## ZrPt₆Zn₅ (space group Cmmm, no. 65), (010) face, 18.0 Å thin film
r²SCAN results
computed bandgap energy: 0.00 eV

## Ca₄IrZn (space group C2/c, no. 15), (001) face, 8.2 Å thin film
LDA results
computed bandgap energy: 0.00 eV

## ZrSbSe (space group Immm, no. 71), (100) face, 5.6 Å thin film
HSE06 results
computed bandgap energy: 0.00 eV

## CdGa₄Bi₄S (space group R3m, no. 160), (010) face, 6.6 Å thin film
HISS results
computed bandgap energy: 0.82 eV